First-principles data

[r2SCAN with spin-orbit coupling] SbSe (P-3m1): signed inversion gap at the r2SCAN level (positive if normal, negative if inverted) = -0.35 eV
[r2SCAN with spin-orbit coupling] Be2 Fe2 Os1 Si3 (P4/mmm): signed inversion gap at the r2SCAN level (positive if normal, negative if inverted) = 0.02 eV
[r2SCAN with spin-orbit coupling] rhombohedral antimony(III) telluride: signed inversion gap at the r2SCAN level (positive if normal, negative if inverted) = -0.33 eV
[r2SCAN with spin-orbit coupling] Be2 Fe2 Ru1 Si3 (P4/mmm): signed inversion gap at the r2SCAN level (positive if normal, negative if inverted) = 0.01 eV
[r2SCAN with spin-orbit coupling] Sc2 Se2 Te1 (Immm): signed inversion gap at the r2SCAN level (positive if normal, negative if inverted) = 1.37 eV
[r2SCAN with spin-orbit coupling] BaMgPbSb (P-3m1): signed inversion gap at the r2SCAN level (positive if normal, negative if inverted) = -1.05 eV
[r2SCAN with spin-orbit coupling] Ag1 Li1 Se1 (P4/nmm): signed inversion gap at the r2SCAN level (positive if normal, negative if inverted) = 1.03 eV